DFT results

[HSE] a C dangling bond (backed by three Si) near the interface of SiO2 on the polar faces of 4H-SiC (model 3), 0.9 Å into the 4H-SiC from interface 2, the C face, (000-1), of 4H-SiC against SiO2 (remark: one site in one model; this method failed its lab check): defect level (0/-1) above E_V of 4H-SiC = 1.82 eV